{"formula": "ScAuZn₂", "sg": "F4̄3m", "xc": "DFT-r2SCAN", "unscreened plasma energy of the conduction electrons [eV]": 5.35, "lowest plasmon frequency [eV]": 13.01, "quasi-static Q_LSPR (−ε_1/ε_2) at 633 nm": 0.66, "percentage of solar radiation absorbed by an opaque slab [%]": 41, "T_vis of a 10 nm film [%]": 36, "⟨ε_2^inter⟩ (800–2500 nm)": 28}
{"formula": "YGaSi", "sg": "Imma", "xc": "DFT-r2SCAN", "unscreened plasma energy of the conduction electrons [eV]": 3.60, "minimum unscreened plasma energy over polarizations [eV]": 2.84, "lowest plasmon frequency [eV]": 14.90, "quasi-static Q_LSPR (−ε_1/ε_2) at 633 nm": 0.12, "percentage of solar radiation absorbed by an opaque slab [%]": 41, "T_vis of a 10 nm film [%]": 22}
{"formula": "Co₂In₂Ga", "sg": "Immm", "xc": "DFT-r2SCAN", "unscreened plasma energy of the conduction electrons [eV]": 5.62, "minimum unscreened plasma energy over polarizations [eV]": 4.61, "lowest plasmon frequency [eV]": 13.84, "percentage of solar radiation absorbed by an opaque slab [%]": 44, "T_vis of a 10 nm film [%]": 25, "spectral width of the hyperbolic regime [eV]": 0.00}
{"formula": "Mg₄AgAu", "sg": "C2/m", "xc": "DFT-r2SCAN", "unscreened plasma energy of the conduction electrons [eV]": 7.00, "minimum unscreened plasma energy over polarizations [eV]": 6.08, "lowest plasmon frequency [eV]": 9.76, "quasi-static Q_LSPR (−ε_1/ε_2) at 633 nm": 0.94, "percentage of solar radiation absorbed by an opaque slab [%]": 22, "T_vis of a 10 nm film [%]": 18}
{"formula": "SrPt2InSn", "sg": "P4/nmm", "xc": "DFT-r2SCAN", "unscreened plasma energy of the conduction electrons [eV]": 4.88, "minimum unscreened plasma energy over polarizations [eV]": 4.09, "lowest plasmon frequency [eV]": 11.86, "quasi-static Q_LSPR (−ε_1/ε_2) at 633 nm": 0.64, "percentage of solar radiation absorbed by an opaque slab [%]": 34, "T_vis of a 10 nm film [%]": 37}
{"formula": "Hf₂VIr₃", "sg": "R3̄m", "xc": "DFT-r2SCAN", "unscreened plasma energy of the conduction electrons [eV]": 3.77, "minimum unscreened plasma energy over polarizations [eV]": 3.61, "lowest plasmon frequency [eV]": 16.20, "percentage of solar radiation absorbed by an opaque slab [%]": 41, "T_vis of a 10 nm film [%]": 14, "spectral width of the hyperbolic regime [eV]": 0.00}
{"formula": "Hf₆In₂Al", "sg": "P6̄2m", "xc": "DFT-r2SCAN", "unscreened plasma energy of the conduction electrons [eV]": 3.79, "minimum unscreened plasma energy over polarizations [eV]": 1.82, "lowest plasmon frequency [eV]": 15.59, "quasi-static Q_LSPR (−ε_1/ε_2) at 633 nm": 0.07, "percentage of solar radiation absorbed by an opaque slab [%]": 44, "T_vis of a 10 nm film [%]": 29}
{"formula": "PdSnAs", "sg": "P2₁/c", "xc": "DFT-r2SCAN", "unscreened plasma energy of the conduction electrons [eV]": 2.71, "minimum unscreened plasma energy over polarizations [eV]": 2.24, "lowest plasmon frequency [eV]": 11.56, "percentage of solar radiation absorbed by an opaque slab [%]": 44, "T_vis of a 10 nm film [%]": 16, "spectral width of the hyperbolic regime [eV]": 0.00}
{"formula": "Sc₂Al", "sg": "P6₃/mmc", "xc": "DFT-r2SCAN", "unscreened plasma energy of the conduction electrons [eV]": 2.96, "minimum unscreened plasma energy over polarizations [eV]": 2.67, "lowest plasmon frequency [eV]": 13.79, "quasi-static Q_LSPR (−ε_1/ε_2) at 633 nm": 0.14, "percentage of solar radiation absorbed by an opaque slab [%]": 47, "T_vis of a 10 nm film [%]": 34}
{"formula": "ZrPtZn", "sg": "Cmcm", "xc": "DFT-r2SCAN", "unscreened plasma energy of the conduction electrons [eV]": 4.36, "minimum unscreened plasma energy over polarizations [eV]": 4.15, "lowest plasmon frequency [eV]": 14.52, "quasi-static Q_LSPR (−ε_1/ε_2) at 633 nm": 0.06, "percentage of solar radiation absorbed by an opaque slab [%]": 44, "T_vis of a 10 nm film [%]": 29}
{"formula": "Ba₂Pd₄InBi₃", "sg": "P4̄m2", "xc": "r2SCAN+rVV10", "unscreened plasma energy of the conduction electrons [eV]": 3.97, "minimum unscreened plasma energy over polarizations [eV]": 2.50, "lowest plasmon frequency [eV]": 10.82, "quasi-static Q_LSPR (−ε_1/ε_2) at 633 nm": 0.74, "percentage of solar radiation absorbed by an opaque slab [%]": 42, "T_vis of a 10 nm film [%]": 53}
{"formula": "Sc₄In₃Sn", "sg": "Pmm2", "xc": "DFT-r2SCAN", "unscreened plasma energy of the conduction electrons [eV]": 3.08, "minimum unscreened plasma energy over polarizations [eV]": 2.43, "lowest plasmon frequency [eV]": 12.84, "percentage of solar radiation absorbed by an opaque slab [%]": 50, "T_vis of a 10 nm film [%]": 33, "spectral width of the hyperbolic regime [eV]": 0.00}